Simulation summary

[rev-vdW-DF2] reaction Rh(EtCp)(cod)* → Rh(EtCp)* + cod* on Rh(111) precovered with 5.7 NH per nm², 1.57 nm² cell, cod: 1,5-cyclooctadiene (remark: the barrier may be too high, as the path starts above the reactants' lowest state; DFT didn't follow the whole path): transition-state Rh–C bond length for the bond being broken = 2.15 angstrom, transition-state imaginary-mode wavenumber with immobile slab atoms, sign dropped = 99 1/cm, net charge on the adsorbate at the saddle point (Bader partitioning) = 0.17 e, zero-point energy correction to the forward activation energy = -0.08 eV
[rev-vdW-DF2] reaction Rh(CH2CHCH2)(CO)* → Rh(CH2CHCH2)* + CO* on Si-terminated MnP-type RhSi(011) (axes b < a < c) precovered with 6.3 Cl per nm², periodic surface cell of 1.58 square nanometres (remark: the barrier may be far too high, as the path may not begin at the reactant's lowest pose): transition-state Rh–C bond length for the bond being broken = 3.91 angstrom, transition-state imaginary-mode wavenumber with immobile slab atoms, sign dropped = 128 1/cm, net charge on the adsorbate at the saddle point (Bader partitioning) = -0.47 e, zero-point energy correction to the forward activation energy = -0.04 eV